First-principles data

amorphous InGaZnO₄ with a surface OH density of 6.9 nm⁻², F atom (in F4Mo; bonded to Mo; accepting an H bond from O; one of 2 alike) of the adsorbed product of the step O-H* + O-MoF5* → (O)2MoF4* + HF (earlier: MoF6 binds at O-H and loses F as HF), surface coverage 0.86 nm⁻² | r2SCAN on r2SCAN+rVV10 geometries (remark: one small patch, and a learned potential made the glass; the surface is metastable, as it has a lower form; the product may have lower forms; less sure, as electrons probably drifted into a level that the hole pulls down) | Bader charge of F with the core hole (hole charge included): 0.02 e | Bader electrons gained by the adsorbate upon core-hole creation (overestimates the charge transfer): 0.42